Calculated properties

Q: What does derived from perturbation theory for the dielectric response (r²SCAN) give for Ta2Hg2O7 pyrochlore?
A: The largest principal refractive index is 2.48 and the largest principal component of the Born dynamical charge on tantalum is 8.51 e.

Task: estimate the derived from perturbation theory for the dielectric response (r²SCAN) result for rhombohedral ScNaSe2 (space group R-3m).
Answer: largest principal refractive index 2.66 and largest principal component of the Born dynamical charge on scandium 4.40 e

Task: estimate the derived from perturbation theory for the dielectric response (r²SCAN) result for BiSn3Se4Br (space group Cm).
Answer: largest principal refractive index 4.57 and mean Born effective charge Z* of bismuth 6.12 e

Q: What does derived from perturbation theory for the dielectric response (r²SCAN) give for tetragonal TaTl2NaTe4 (space group I-42m)?
A: The largest principal refractive index is 3.06 and the mean Born effective charge Z* of thallium is 2.32 e.

Q: What does derived from perturbation theory for the dielectric response (r²SCAN) give for TlTaO2I2 (space group P4/mmm)?
A: The largest principal refractive index is 2.80 and the largest principal component of the Born dynamical charge on tantalum is 9.69 e.

Q: What does derived from perturbation theory for the dielectric response (r²SCAN) give for tetragonal PbTl4Te3 (space group I4/mcm)?
A: The largest principal refractive index is 4.40 and the mean Born effective charge Z* of thallium is 2.43 e.

Q: What does derived from perturbation theory for the dielectric response (r²SCAN) give for β-V2O5 (space group P21/m)?
A: The largest principal refractive index is 2.72 and the largest principal component of the Born dynamical charge on vanadium is 7.29 e.

Q: What does derived from perturbation theory for the dielectric response (r²SCAN) give for alpha-ZrNI?
A: The largest principal refractive index is 2.69 and the largest principal component of the Born dynamical charge on zirconium is 6.43 e.

Q: What does derived from perturbation theory for the dielectric response (r²SCAN) give for tetragonal Zr2Ba3Te2S5 (space group I4/mmm)?
A: The largest principal refractive index is 2.99 and the largest principal component of the Born dynamical charge on zirconium is 8.03 e.

Q: What does derived from perturbation theory for the dielectric response (r²SCAN) give for orthorhombic SnS2 (space group Pnnm)?
A: The largest principal refractive index is 3.26 and the mean Born effective charge Z* of tin is 4.83 e.

Task: estimate the derived from perturbation theory for the dielectric response (r²SCAN) result for KPb2SbTe4 (space group R-3m).
Answer: largest principal refractive index 4.40 and mean Born effective charge Z* of antimony 6.65 e

Task: estimate the derived from perturbation theory for the dielectric response (r²SCAN) result for Ba2ZrTiS6 (space group P21/c).
Answer: largest principal refractive index 3.38 and largest principal component of the Born dynamical charge on zirconium 8.71 e